Computed values

crystal, space group, system, theory, result
"SiO2: α-quartz with 2 O and 2 H added, structure 67da8b", -, -, PBEsol, energy from the start -0.02 eV
Hg2CrO5, P2_1/c, -, r2SCAN+U, volume 15 Å³/atom
CaAcAgSi2(010) surface, Cmcm, -, DFT (r2SCAN), surface energy 0.6 J/m2
La3Mg3Ni2Ag(20-21) surface, P-62m, NM calculation, DFT (r2SCAN), surface energy 0.9 J/m2
MnP-type MoAs, Pnma, -, DFT (r2SCAN), net magnetic moment 0.0 μB/atom
ZnSnF4, P-1, -, DFT (r2SCAN), density 5.28 g/cm³; energy above competing phases 17 meV/atom; cohesive energy 3.85 eV/atom
"Si: silicon with 5 H added, structure 2e5363", -, -, PBEsol, energy from the start -0.18 eV
Co5Ir3P4, P-43m, -, DFT (PBE), net magnetic moment 0.0 μB/atom